V₂Ti₂HfN₅ [R3m, no. 160], -1.6% (0001) biaxial strain | DFT (PBE) | lattice parameter a 2.975 Å | unit cell dimension c 37.18 Å | crystal density 7.797 g/cm3 | average nearest-neighbor distance ⟨dNN⟩ 2.104 Å | smallest first-neighbour distance of vanadium 2.071 Å | longest V bond length in the first coordination shell 2.091 Å
LaAs [P6₃/mmc, no. 194], under an applied pressure of 1 GPa | DFT-LDA (remark: doubtful: it includes the strain energy of another functional's geometry) | enthalpy referenced to the rock salt (B1) polymorph 131.0 meV atom⁻¹